Simulation summary

CuGaClBr3 (P1) by r2SCAN -> shear modulus (VRH average) 6.82 GPa, Young's modulus E in the Hill approximation 16.67 GPa, Poisson's ratio νH in the Hill approximation 0.222, longitudinal sound speed in the polycrystalline material 2.202 km s⁻¹, transverse wave speed cT in a polycrystalline solid 1.317 km s⁻¹
Mn2CrGeS6 (R3) by MACE-MPA-0 (machine-learned potential) (remark: without LO-TO splitting) -> highest phonon wavenumber at q = 0 (without LO–TO splitting) 280 cm⁻¹
Cs2LiAlH6 (Fm-3m), using the Rb2LiAlH6 cell parameters by DSH -> computed direct gap Eg,dir 5.040 eV, median photon energy of the optical transitions 9.397 eV
AlAsSSe3 (P1) by HSE06 -> length of lattice vector a 5.911 angstrom, length of lattice vector b 6.019 angstrom, unit-cell parameter c 6.226 angstrom, calculated density 3.719 g/cm3, mean NN distance 2.273 angstrom, d_min(As–first shell) 2.190 angstrom
Mo3Co2Cu3 (R32), on the lattice of Mo3Rh2Cu3 by MACE-MPA-0 (machine-learned potential) -> bulk modulus B0 128 GPa
HfPd7 (Fm-3m), under 3 GPa by LDA -> V/N 14 Å³/atom
CaSb2O6 (P4/mmm) by LDA (remark: doubtful: it includes the strain energy of another functional's geometry) -> heat of formation -1.8 eV per atom
VNi2Ge (I4/mmm) by OFR2 (remark: doubtful: it includes the strain energy of another functional's geometry) -> heat of formation -0.2 eV per atom
MgPb3S4 (C2/m), (001)-plane biaxial strain: -1% by HSE06 -> length of lattice vector a 13.43 angstrom, length of lattice vector b 4.036 angstrom, unit-cell parameter c 7.249 angstrom, calculated density 6.668 g/cm3, mean NN distance 2.730 angstrom, d_min(Mg–first shell) 2.650 angstrom
TaMoW4 (C2/m) by r2SCAN -> electronic DOS in a window of about ±0.2 eV centered on the Fermi energy 0.371 states/eV per atom
In5SnSb2AsTe (P1), +1% biaxial strain in the (001) plane by r2SCAN -> length of lattice vector a 6.568 angstrom, length of lattice vector b 8.031 angstrom, unit-cell parameter c 7.906 angstrom, calculated density 5.452 g/cm3, mean NN distance 2.761 angstrom, d_min(Sb–first shell) 2.841 angstrom
Pb2FeTaO6 (P4/mmm) by MACE-MPA-0 (machine-learned potential) (remark: not the ground state) -> wavenumber of the lowest-lying optical phonon at the Brillouin zone centre (negative if imaginary) -110.0 cm⁻¹
Ca2Ga2O5 (Ima2), (001)-plane biaxial strain: +1% by r2SCAN (remark: doubtful) -> mh* (harmonic average over directions) 1.037 m0
ZnSnBi2 (P4/mmm) by LAK (remark: doubtful) -> electronic DOS in a window of about ±0.2 eV centered on the Fermi energy 0.501 states/eV per atom, avg. Fermi velocity vF 8.990 10⁵ m/s
layered LiCrO2 (R-3m), +1.6% uniaxial strain along [0001], other dimensions held by MACE-MPA-0 (machine-learned potential) (remark: not the ground state) -> strain-induced change in total energy 1.546 meV atom⁻¹, uniaxial stress (tension positive) 3.429 GPa
RuWO5 (C2/c) by HSE06 -> net spin moment 0.0 μB/atom